A platinum-for-rhodium substitution (site 2 of 2) in Ru3Rh2Co7 in P3m1, no. 156 (12.5% Pt) was studied in PBEsol, where its average DOS within approximately ±0.4 eV of the Fermi level equals 1.159 states/eV per atom, its spin polarization ratio near the Fermi energy equals -11.15 %, its total spin magnetic moment of the cell equals 42.35 μ_B and its highest spin moment of any atom equals 1.760 μ_B.